Simulation summary

compound & space group & system & method & result \\
\hline
rutile-type calcium dichloride & - & - & r2SCAN, harmonic & frequency of the lowest-lying optic mode at the Brillouin-zone centre (r²SCAN, imaginary taken as negative) -16 cm⁻¹; r2SCAN wavenumber of the highest optical mode at Γ excluding the non-analytical term 253 cm⁻¹; r2SCAN frequency of the softest cell-doubling mode (imaginary shown as negative) 34 cm⁻¹; largest imaginary phonon frequency (r2SCAN, given as negative, 0 if none) -16 cm⁻¹; highest lattice vibrational frequency from the r2SCAN meta-GGA 319 cm⁻¹ \\
TlCuSnSe3 & P-31m & temperature: 300 & Boltzmann equation in PET-MAD, on a structure that the potential relaxed and DFT didn't & proportion of lattice thermal conductivity due to interband phonon tunnelling at 300 K (Boltzmann transport, machine-learned interatomic potential) 23 %; relative contribution of four-phonon processes to the scattering of heat-carrying modes at 300 K, from the Boltzmann transport equation with a machine-learned potential 15 %; phonon mean-free-path at a normalised accumulated thermal conductivity of 0.5 at 300 K (Peierls–Boltzmann equation, ML interatomic potential) 4.4 nm \\
tetragonal CuNdOTe & #129 & temperature: 600, doping: 20 & r²SCAN & transport effective mass of electrons for n = 10²⁰ cm⁻³ at 600 K 1.02 m_0; Fermi surface complexity factor at 600 K for an electron concentration of 10²⁰ cm⁻³ 4.1; n-type PF_max (best axis, 600 K, τ = 10 fs) 69.4 μW/(cm K²); conductivity effective mass at a hole concentration of 10²⁰ cm⁻³ and 600 K 0.81 m_0; p-type Nv*K* at 600 K and a carrier density of 10²⁰ cm⁻³ 1.4; peak thermoelectric power factor (PF) for holes along the most favourable axis at 600 K with a constant relaxation time of 10 fs 25.5 μW/(cm K²) \\
RbCaI3 & Cmcm & - & HSE06 & computed VBM–CBM gap 4.69 eV \\
ZnMgSi2O6 orthopyroxene & - & - & HSE06 & computed VBM–CBM gap 5.96 eV \\
Nb3GeH & P42/mmc & - & phonons alone in r2SCAN, at 300 K & r2SCAN electron mean free path at 300 K 3.9 nm \\
orthorhombic CdLaNaO3 & #44 & - & HSE06 & computed VBM–CBM gap 3.41 eV \\
monoclinic Cu3LiSe2 & #12 & - & r2SCAN+rVV10 & density 5.94 g cm⁻³; formation energy ΔEcp relative to the most competing phases 62 meV/atom; cohesive energy (E_coh) 3.64 eV/atom \\
KCaP & P4/nmm & - & r²SCAN & formation energy -0.97 eV/atom \\
KTlPb & Imma & - & r2SCAN+rVV10 & magnetic moment 0.00 Bohr magnetons per atom \\
LaMn2B6 & Immm & - & PBE & mean atomic volume 9.5 A^3/atom \\
Sr2Hg2Te & R-3m & - & r2SCAN+rVV10 & current spin polarisation (positive for majority spin) 0.0 %; rms electron velocity at the Fermi level 5.44 10⁵ m/s; lowest Drude plasma frequency in any crystal direction 2.97 eV; electron mean free path–resistivity product λρ_0 32.6 10⁻¹⁶ Ω m²; product of bulk resistivity and mean free path along the most favourable axis 31.7 10⁻¹⁶ Ω m²; resistivity times electron mean free path along the axis where the product is largest 34.8 10⁻¹⁶ Ω m² \\
cubic Cs2Ge2O3 & #199 & - & r²SCAN & computed VBM–CBM gap 1.93 eV \\
hexagonal Mo2WSe4S2 & #187 & - & r2SCAN+D4 & mean atomic volume 20.5 A^3/atom \\
orthorhombic GaZn4LiO6 & #21 & temperature: 300, bands: hse06, carriers: electrons, doping: 19 & r2SCAN's bands fitted to HSE06's (without spin-orbit coupling) & HSE06 bandgap used in the calculation 3.12 eV \\
trigonal Ti2NH3 & #164 & - & r²SCAN & density 4.58 g cm⁻³; cohesive energy (E_coh) 4.28 eV/atom; Fermi-level density of states 0.376 per eV per atom \\
monoclinic Bi4Pd4K3 & #6 & - & r2SCAN+rVV10, from the Fermi surface & directionally averaged Drude plasma energy 2.17 eV \\
monoclinic CsAgO2H2 & #5 & - & r²SCAN & magnetic moment 0.00 Bohr magnetons per atom \\
tetragonal Cu6BaP2 & #123 & - & r²SCAN & solar absorptance of a flat surface 50 %; −ε1/ε2 at 633 nm 0.00; reflectivity R(λ = 633 nm) 46 %; T_vis (daylight, 10 nm thick film) 36 %; 633 nm reflectivity contrast between light polarizations 23 points; Ep,mid/Ep,max of the three principal plasma energies 1 \\
orthorhombic TcMo3 & #63 & - & r²SCAN & magnetic moment 0.00 Bohr magnetons per atom \\
Hf2CS MAX phase & - & - & r²SCAN & mean atomic volume 14.8 A^3/atom \\
cubic TlK2SbS3 & #198 & - & PBEsol & pressure derivative of the average refractive index (dn/dP) 151.85 10⁻³ per GPa; max. stress optical coefficient (SOC) 75.95 per TPa; maximum M2 (longitudinal acoustic mode) 513.53 10⁻¹⁵ s³/kg; maximum Brillouin figure of merit n⁷p²/(ρv) 3830.5 10⁻⁹ m² s/kg \\
orthorhombic PdCaLi & #62 & - & PBEsol & magnetic moment 0.00 Bohr magnetons per atom \\
monoclinic Li3YBr6 (lithium yttrium bromide) & #12 & - & r2SCAN+rVV10 & highest zone-centre vibrational wavenumber excluding the longitudinal-optical (LO) shift 304 cm⁻¹; position of the strongest Raman peak between 120 and 400 cm⁻¹ 175 cm⁻¹; Raman efficiency of the most intense line between 120 and 400 cm⁻¹ 74.9 10⁻⁹ per cm and steradian; total Raman efficiency S_tot in the 120–400 cm⁻¹ window without LO lines 99.0 10⁻⁹ per cm and steradian; area of the dominant Raman band in the 120–400 cm⁻¹ window normalised to the whole-spectrum area 30 % \\